## ordered Zr0.75Ti0.25Sb in P3m1
MACE-MPA-0 (machine-learned potential) results
volume per atom: 23.8 Å³ per atom

## TiVGe2 in Pmm2
PET-OMAD-S (machine-learned potential) results
heat of formation: -0.36 eV atom⁻¹

## Ag3BiTe4 in C2/m
PBEsol results
N(E) within ~0.2 eV of EF: 0.385 states/eV per atom

## C2H3AuClN in P21/m
HSE06+BSE results
binding energy of the lowest Q = 0 exciton: 1.190 eV
spectral position of the lowest-energy bright exciton: 3.403 eV
strong-absorption onset (α = 10 μm⁻¹): 3.263 eV
reflectance at 589 nm: 12.14 %
index of refraction n for 589 nm light: 2.070

## LaAlTiO5 in C2/c, +3% biaxial strain in the (001) plane, other dimensions held
r2SCAN results
CBM effective mass: 3.81 m_0

## CaTiCl6 in R-3
HSE06 results
calculated smallest valence-to-conduction band gap at the same k-point: 3.384 eV
median optical transition energy: 7.848 eV

## SrCaRu2O6 in C2/m
r2SCAN results
mass per unit volume: 6.126 g/cm^3
average nearest-neighbour interatomic distance: 2.076 Å
cell length a: 9.885 Å
cell length b: 3.181 Å
conventional-cell β: 90.19 degrees
avg. NN distance at the Ru site (6 neighbors): 2.003 Å

## WPd8 in I4/mmm, +1.2% shear strain between [100] and [001]
PBEsol results
calculated E_gap: 0.00 eV